DFT results

Task: estimate the OFR2 result for VRuPdSi3 in Pmm2, No. 25 (remark: doubtful: it includes the strain energy of another functional's geometry).
Answer: formation energy -0.29 eV/atom

Task: estimate the optPBE-vdW result for RePd5 in Cmmm, No. 65 ((001) in-plane biaxial strain of +2.4%).
Answer: volume 15.6 Å³/atom